- PbPdZr (F-43m, no. 216), in the TiPdPb lattice: DFT-PBEsol bulk elastic modulus 174 GPa
- Ni2ZrSb2 (I4/mmm, no. 139): DFT-PBEsol bulk elastic modulus 125 GPa
- Zn2Hg2BeSe5 (R3m, no. 160): PET-OMat-S (machine-learned potential) bulk elastic modulus 51 GPa
- Al3Cu3Ni (R3m, no. 160): PET-OMat-S (machine-learned potential) bulk elastic modulus 120 GPa
- MgH2 (Fm-3m): DFT-PBEsol bulk elastic modulus 62 GPa [experimental value: MgH2 (PbO2 type): bulk modulus = 44 GPa]
- In2B2Al3P7 (R3m, no. 160): GFN1-xTB (tight binding) bulk elastic modulus 85 GPa
- ZrNa2SO6 (R-3, no. 148): DFT-PBEsol bulk elastic modulus 166 GPa
- MgTi3Fe4 (R-3m): SevenNet-0 (machine-learned potential) bulk elastic modulus 150 GPa
- Pb (I4/mmm, no. 139): DFT (LDA) bulk elastic modulus 53 GPa [experimental value: Pb (Fm-3m): bulk modulus = 41 GPa (approximate value)]
- RhTa3 (Cmcm, no. 63): DFT-PBEsol bulk elastic modulus 232 GPa
- Ga2MgGeN4 (Pmm2, no. 25), in the MgGa2SnN4 lattice: DFT-PBEsol bulk elastic modulus 111 GPa
- Cu3Au-type SnNi3: DFT (r2SCAN) bulk elastic modulus 186 GPa
- CdMgTe2 (P-4m2, no. 115): DFT (r2SCAN) bulk elastic modulus 39 GPa
- Ag6AuCuSc4 (I4mm, no. 107): DFT-PBEsol bulk elastic modulus 110 GPa
- YKO2 (P63/mmc, no. 194), at a pressure of 10 GPa: DFT-PBEsol bulk elastic modulus 131 GPa
- Nb2Mo2CN (P3m1, no. 156): MACE-MPA-0 (machine-learned potential) bulk elastic modulus 272 GPa
- PtRuW2 (P4/mmm, no. 123): PET-OMat-S (machine-learned potential) bulk elastic modulus 291 GPa
- Co7Cu (Fm-3m): DFT-PBEsol bulk elastic modulus 239 GPa
- Pu4BiSb3 (Pm-3m): DFT-PBEsol bulk elastic modulus 61 GPa
- RhFeTaTi (F-43m, no. 216): DFT (r2SCAN) bulk elastic modulus 202 GPa
- MnCoAl4O8 (F-43m): DFT-PBEsol (remark: not the ground state) bulk elastic modulus 200 GPa
- C10H8ClNO2S (P-1): SevenNet-0+D3(BJ) (machine-learned potential) bulk elastic modulus 10 GPa
- Pt6TaTi5 (Cmmm, no. 65): PET-OMat-S (machine-learned potential) bulk elastic modulus 195 GPa
- PdMoTiHf (P4mm, no. 99): GAM bulk elastic modulus 151 GPa
- SnRhTiLi (F-43m, no. 216), in the LiZrRhSn lattice: MACE-MPA-0 (machine-learned potential) bulk elastic modulus 85 GPa
- SnBa2OS3 (Immm, no. 71): SevenNet-0+D3(BJ) (machine-learned potential) bulk elastic modulus 54 GPa
- C8H9N3O2Se2 (P-1, no. 2): HSE06+D3(BJ) bulk elastic modulus 13 GPa
- AlW7 (P4/mmm): GFN1-xTB (tight binding) bulk elastic modulus 255 GPa
- SnMgAg2STe3 (Cc, no. 9), in the Ag2CdSnSTe3 lattice: DFT-PBEsol bulk elastic modulus 41 GPa
- Co6FePt (Cmmm, no. 65): DFT-PBEsol bulk elastic modulus 233 GPa
- In3Co2Mn (P4/mmm, no. 123): DFT-PBEsol bulk elastic modulus 121 GPa
- TiCoScSi2 (C2/m, no. 12): PET-OMat-S (machine-learned potential) bulk elastic modulus 138 GPa